Computed values

- HfZrTiS6 [P3m1], +1.5% uniaxial strain along [11-20], other dimensions held: rVV10 (remark: doubtful: the cells may differ in a second way, such as a distortion that only some of them made, so their differences needn't come from the stated change) frequency of the lowest Γ-point optical mode (negative values denote imaginary frequencies) -44.65 cm⁻¹
- YSeI [Pmmn], -3% biaxial strain in the (001) plane, other dimensions held: DFT-LDA frequency of the lowest Γ-point optical mode (negative values denote imaginary frequencies) 36.15 cm⁻¹
- Zn2SeTe [P3m1]: MACE-MPA-0 (machine-learned potential) frequency of the lowest Γ-point optical mode (negative values denote imaginary frequencies) 33.27 cm⁻¹
- CaLa₂Zn [No. 123], -0.8% biaxial strain in the (100) plane: PET-OMat-S (machine-learned potential) frequency of the lowest Γ-point optical mode (negative values denote imaginary frequencies) 72.36 cm⁻¹